Simulation summary

With r²SCAN+D3(BJ), we obtain for P2Se (P21/m, no. 11) (-0.75% (001) biaxial strain) a lowest optical phonon frequency at Γ (imaginary shown as negative) of 82.79 cm-1.
Calculations on MnNi3Ga2 (P-3m1) (+1.5% biaxial strain in the (0001) plane, other dimensions held) with r2SCAN yield a total magnetic moment per atom of 0.79 μ_B/atom.
Calculations on AgCo2Ru (P3m1, no. 156) (P = 3 GPa) with PBEsol (remark: without LO-TO splitting) yield a highest Γ-point phonon frequency of 321 cm-1.
With PBEsol, we obtain for Hg4PbS4Sn3 (P3m1, no. 156) an average volume per atom of 25.3 Å³/atom.
With r2SCAN, we obtain for Ag2O6PV (C2/m, no. 12) (-2% (010) biaxial strain) a lowest optical phonon frequency at Γ (imaginary shown as negative) of 11.22 cm-1, an average high-frequency dielectric constant of 4.786 and an isotropically averaged refractive index n(λ → ∞) of 2.188.
Calculations on AgC4InN4 (P-43m, no. 215) with PET-OMat-S (machine-learned potential) yield a formation energy from the elements of 0.39 eV atom⁻¹.
With rVV10, we obtain for TaPt2Se5Te (Cm) a bulk elastic modulus of 44 GPa.
With r2SCAN, we obtain for AuCFeMn (P2/m, no. 10) a formation energy from the elements of 0.03 eV atom⁻¹.
Calculations on ThSi2-type Si2Y (+0.5% (001) biaxial strain) with PET-OMat-S (machine-learned potential) yield a lowest optical phonon frequency at Γ (imaginary shown as negative) of 95.86 cm-1.
With r2SCAN, we obtain for Al5P3Sb2 (R3m) (on the lattice of Ga5P3Sb2) (remark: without LO-TO splitting) a highest Γ-point phonon frequency of 458 cm-1.
Calculations on antifluorite Li2Te (Fm-3m) (-1.5% biaxial strain in the (001) plane) with r2SCAN yield an E_strain of 1.807 meV atom⁻¹ and a mean biaxial stress (tension positive) of -0.852 GPa.
Calculations on In3Sn (Pmmn, no. 59) with PET-OMAD-S (machine-learned potential) (remark: doubtful: it relaxed to a cell whose proportions differ from the given one's by over 8%) yield a formation energy from the elements of 0.01 eV atom⁻¹.
Calculations on BCu2GaS4 (I-4, no. 82) (uniaxial strain ε = +3% along [100]) with HSE06 (remark: without LO-TO splitting) yield a highest Γ-point phonon frequency of 637 cm-1.
Calculations on In2O8PW (Cmmm, no. 65) with HSE06 yield an average volume per atom of 10.9 Å³/atom.
Calculations on BiInO7Y2 (Ama2, no. 40) with r2SCAN yield a formation energy from the elements of -2.50 eV atom⁻¹.
With PBEsol, we obtain for AsScTeY (R3m, no. 160) a mean ρ0 × λ over crystal directions of 22.36 10⁻¹⁶ Ω m², a ρλ figure of merit for basal-plane transport of 16.75 10⁻¹⁶ Ω m², a ρ0λ along c of 67.82 10⁻¹⁶ Ω m², a Poisson's ratio (Hill) of 0.237, a polycrystalline longitudinal sound velocity of 4.958 km s⁻¹ and a vt (polycrystal) of 2.909 km s⁻¹.
With WC, we obtain for Al3GaSb4 (Pm, no. 6) a computed direct band gap of 0.470 eV.
With PET-MAD-S 1.6 (machine-learned potential), we obtain for AgBiF4 (I41/amd) (+1.6% biaxial strain in the (001) plane) an E_strain of 3.000 meV atom⁻¹ and a mean biaxial stress (tension positive) of 1.962 GPa.
Calculations on InPSZn (R3m, no. 160) with TASK yield an effective mass of electrons of 0.20 m_0.
Calculations on m-LaNbO4 (+2% equibiaxial strain in (010), other strain components zero) with r2SCAN yield a lowest optical phonon frequency at Γ (imaginary shown as negative) of 100.1 cm-1, an average high-frequency dielectric constant of 4.326 and an isotropically averaged refractive index n(λ → ∞) of 2.080. As measured, unstrained LaNbO4 (fergusonite, C2/c) has a refractive index of 2.094 (single crystal, middle principal value).
Calculations on YInW2O8 (P-3m1) with evGW0@r²SCAN yield a computed direct band gap of 7.042 eV.
Calculations on BiSbTi2Zr2 (Cmcm, no. 63) with PBEsol+DMFT yield a largest lasting magnetic moment of any d shell in the paramagnetic regime of 0.422 Bohr magnetons, a highest instantaneous on-site magnetic moment of the d electrons of 1.743 Bohr magnetons and a quasiparticle mass renormalization of 1.256.
Calculations on BeSTe3Zn3 (R3m, no. 160) with PBEsol (remark: doubtful) yield a low-frequency dielectric constant of 10.7.
With PET-OMat-S (machine-learned potential), we obtain for AgLaPbSeTe2 (Cmcm, no. 63) a formation energy from the elements of -0.88 eV atom⁻¹.